{"formula": "Sb2OTe2", "case": "sheet, -1.5% biaxial strain in its plane", "xc": "DFT-PBE", "electron effective mass [electron masses]": 0.77}
{"formula": "AuGaH4", "sg": "Cmmm", "xc": "r²SCAN+rVV10", "volume [Å³ per atom]": 11}